DFT results

gas-phase reaction Al(N(CH3)2)2(MeCp) → Al(cyclo[C(CH2)CHCHCHCH])(N(CH3)2) + HN(CH3)2 | CCSD(T)//PBE0-D3(BJ) (remark: not checked against measurements) | reaction enthalpy at 298 K 224.1 kJ/mol
an adlayer of atomic F on Si-terminated MnP-type RhSi(011) (axes b < a < c), 1.58 nm² cell | rev-vdW-DF2 (remark: not checked against measurements; the surface itself rearranges; may be far too high, as forms that rebuild the surface were set aside) | mean reaction energy per adsorbate for forming the adlayer from F₂(g), at 12.6 nm⁻² -3.59 eV | mean reaction energy per adsorbate for forming the adlayer from F₂(g), at 17.7 nm⁻² -3.35 eV | mean reaction energy per adsorbate for forming the adlayer from F₂(g), at 18.9 nm⁻² -3.29 eV
rutile TiO₂ with 1 Ti replaced by Dy and 1 interstitial hydrogen in a supercell of 8 formula units, lowest-energy arrangement identified, zero stress, space group P1, ideal rutile cell setting with a ≤ b | PBEsol on r²SCAN+rVV10 geometries (remark: not checked against measurements) | site-averaged aa component of the Ti Born effective charge tensor 5.60 e | average Born dynamical charge of Ti along b 5.72 e | mean Born effective charge Z*cc of Ti 6.70 e | site-averaged aa component of the Dy Born effective charge tensor 4.27 e | average Born dynamical charge of Dy along b 4.37 e | mean Born effective charge Z*cc of Dy 5.05 e
formation of Al(CH₃CH(CH₂)CH₃)2* and Cl* from Al(CH₃CH(CH₂)CH₃)2Cl* on the Al₃Ta(110) slab terminated by Al atoms | harmonic transition-state theory on optB88-vdW//rev-vdW-DF2 (remark: the same calculation in rev-vdW-DF2 missed its lab check on barriers; a pose with a barely broken bond is lower) | decadic logarithm of the forward rate coefficient in s⁻¹ at 200 °C 8.7 | decadic logarithm of the forward rate coefficient in s⁻¹ at 300 °C 9.4 | decadic logarithm of the forward rate coefficient in s⁻¹ at 400 °C 9.9
C_i at the Σ9(114)[1-10] STGB in bcc W, 1 C per 0.21 nm² of GB, tension ⊥ GB, 0 K, fixed lateral cell, 34-site bicrystal, min. lateral size 4.5 Å, GB–GB distance 13 Å | RPBE (remark: not checked against measurements; usually a few % past an instability) | σ_ideal (peak normal tensile stress) 37.9 GPa
hydroxylated (101) face of α-cristobalite SiO₂ with 4.9 OH nm⁻² present as single silanols, band of the O-H stretch of hydrogen-bonded OH bonded to Si (the lower in wavenumber of 2 such; one mode per cell) at the reacting site after the step Hf-O-H* + SiCl4 → Hf-O-SiCl3* + HCl (earlier: HfCl4 binds at O-H and loses Cl as HCl, then H2O replaces the grafted group's Cl with OH, releasing HCl (three times)), A_cell = 1.6 nm² | rev-vdW-DF2 (remark: not checked against measurements; the product may have lower forms) | IR band intensity per simulation cell (electric field along the surface normal) 95 km/mol
gaseous Ti(OH)⁺, triplet, cation of: hydroxotitanium | ωB97M-V//ωB97X-D3(BJ) (remark: the singlet is spin-contaminated, so the true gap is probably about twice this) | ΔE(triplet → singlet) excluding zero-point energy 0.29 eV
interstitial H in a non-crystalline In-Ga-Zn mixed oxide (In:Ga:Zn = 1:4:1 by moles of metal), 174-atom cell, configuration 1 | DD-PBE0 + transition-state theory with r²SCAN prefactors (remark: a learned potential made the glass; the activation energy is too high, to judge by measurements) | diffusion activation energy of the defect (charge state +1, 100–400 °C) 1.21 eV | log10 of the Arrhenius prefactor of the diffusivity in cm²/s for charge +1 between 100 and 400 °C -1.4
Lu₂Ni₂Al (space group Immm, #71), structure optimized with r2SCAN, axes chosen so that c > b > a | r²SCAN + SOC + Boltzmann transport with a constant mean free path (remark: not checked against measurements) | orbital magnetoresistance with the field perpendicular to the current (three-axis average, field × mean free path = 100 T nm) 1.6 % | orbital magnetoresistance with the field perpendicular to the current (three-axis average, field × mean free path = 1000 T nm) 41 % | longitudinal orbital magnetoresistance Δρ/ρ at Bℓ = 100 T nm, averaged over three axes 0.79 % | longitudinal orbital magnetoresistance Δρ/ρ at Bℓ = 1000 T nm, averaged over three axes 19 %
Ti₅Si₃ (space group P6₃/mcm, #193), after r2SCAN structural relaxation | r²SCAN + Boltzmann transport with a constant mean free path (remark: this method missed its lab check; the bands' parts of the mean Hall coefficient nearly cancel, so unequal scattering could change even its sign) | 295 K Hall concentration (unsigned, from the mean Hall coefficient) 10.4 ×10²² cm⁻³ | Hall mobility per nanometre of carrier mean free path (T = 295 K) 0.273 cm²/Vs
gas-phase reaction AlH(CH3)Br → Al(CH3) + HBr | rev-vdW-DF2//PBE0-D3(BJ) (remark: the same calculation in ωB97M-V missed its lab check on main-group barriers; the saddle lies below the separated products) | ΔH‡_298 (single step) 231.6 kJ/mol
Si, Nᵢ defect, defects of charge +1 at 1 × 10²⁰ cm⁻³, no scattering by free electrons or holes | HSE06 (partly with r²SCAN force constants) + T-matrix and Boltzmann transport (remark: the same calculation in r2SCAN missed its lab check on dopants that give free carriers; from a small supercell, whose images affect the defect strongly) | LTC at 300 K with the defect modelled as massless and altering only the interatomic force constants 81.1 W/mK